With r²SCAN, we obtain for In3Al2P5 (space group C2/m) (-2.4% biaxial strain in the (001) plane) a distance from Al to its farthest first-shell neighbor of 2.641 Å and a strain perpendicular to the (001) plane of 1.941 %. With GGA-PBEsol, we obtain for FeAl5V2 (space group Cmmm) (at 2.5 gigapascals) a distance from Al to its farthest first-shell neighbor of 2.743 Å and a volumetric strain of -1.848 %. With r²SCAN, we obtain for AlMnB (space group C2/m) ((001)-plane biaxial strain: +2.4%) a distance from Al to its farthest first-shell neighbor of 2.176 Å and a strain perpendicular to the (001) plane of -1.881 %. With r²SCAN, we obtain for Al2CuIr (space group Cmme) (uniaxial strain ε = -2.4% along [010]) a distance from Al to its farthest first-shell neighbor of 3.134 Å and an avg. transverse strain ε_T of 0.602 %. Calculations on Al3Zr2 (space group Fdd2) with r²SCAN yield a distance from Al to its farthest first-shell neighbor of 3.485 Å. With r²SCAN, we obtain for Al3Zn3Hf2 (space group Pmmm) a distance from Al to its farthest first-shell neighbor of 2.850 Å. With HSE06, we obtain for kyanite (Al2SiO5) a distance from Al to its farthest first-shell neighbor of 1.993 Å. With r²SCAN, we obtain for Al3B4P5As2 (space group Imm2) a distance from Al to its farthest first-shell neighbor of 2.377 Å. Calculations on Al6N3P2As (space group Pmm2) (at 4 gigapascals) with r²SCAN yield a distance from Al to its farthest first-shell neighbor of 2.361 Å and a volumetric strain of -3.165 %. Calculations on Al5AgNi2Co2 (space group P2/m) (at 6 gigapascals) with r²SCAN yield a distance from Al to its farthest first-shell neighbor of 3.081 Å and a volumetric strain of -3.307 %. Calculations on NiAlMo8Ti2 (space group P-1) (at 9 gigapascals) with r²SCAN yield a distance from Al to its farthest first-shell neighbor of 3.145 Å and a volumetric strain of -3.940 %. Calculations on Ba3GeAlSn2 (space group Imm2) with r²SCAN yield a distance from Al to its farthest first-shell neighbor of 2.732 Å. Calculations on Pd6CoAl2 (space group Fmmm) (-2% biaxial strain in the (001) plane) with GGA-PBEsol yield a distance from Al to its farthest first-shell neighbor of 2.992 Å and a strain perpendicular to the (001) plane of 2.520 %. With r²SCAN, we obtain for GaAl2Ir3Sr3Ba3 (space group Cm) (uniaxial strain ε = +0.8% along [010]) a distance from Al to its farthest first-shell neighbor of 2.495 Å and an avg. transverse strain ε_T of -0.268 %. With r²SCAN, we obtain for AlGaN2 (space group Cm) ((100)-plane biaxial strain: +1.5%) a distance from Al to its farthest first-shell neighbor of 1.919 Å and a strain perpendicular to the (100) plane of -0.749 %. With HSE06, we obtain for AlGa4As3Sb2 (space group Imm2) (at 1 gigapascals) a distance from Al to its farthest first-shell neighbor of 2.473 Å and a volumetric strain of -1.415 %. With GGA-PBEsol, we obtain for AlCu2Co2Ir (space group Imm2) (at 3 gigapascals) a distance from Al to its farthest first-shell neighbor of 2.697 Å and a volumetric strain of -1.520 %. Calculations on AlY3La4O12 (space group P-1) ((100)-plane biaxial strain: +2.4%) with r²SCAN yield a distance from Al to its farthest first-shell neighbor of 2.076 Å and a strain perpendicular to the (100) plane of -2.201 %. With r²SCAN, we obtain for Au6CuAl2 (space group C2/m) a distance from Al to its farthest first-shell neighbor of 3.204 Å. With HSE06+D3, we obtain for AlInS2Se (space group Cmc21) ((010)-plane biaxial strain: +3%) a distance from Al to its farthest first-shell neighbor of 2.435 Å and a strain perpendicular to the (010) plane of -2.449 %. Calculations on Al3CoTi4 (space group Cm) ((001)-plane biaxial strain: -0.5%) with r²SCAN yield a distance from Al to its farthest first-shell neighbor of 3.300 Å and a strain perpendicular to the (001) plane of 0.586 %. With r²SCAN, we obtain for AlGa6BN4As4 (space group P1) ((001)-plane biaxial strain: +3%) a distance from Al to its farthest first-shell neighbor of 1.870 Å and a strain perpendicular to the (001) plane of -1.751 %. With r²SCAN, we obtain for Ti2Nb4Mo8AlAg (space group C2/m) (+1.6% uniaxial strain along [100]) a distance from Al to its farthest first-shell neighbor of 2.792 Å and an avg. transverse strain ε_T of -0.489 %. Calculations on GaAlFe2K2H12 (space group C2) ((001)-plane biaxial strain: -1.5%) with r²SCAN yield a distance from Al to its farthest first-shell neighbor of 1.795 Å and a strain perpendicular to the (001) plane of 1.002 %.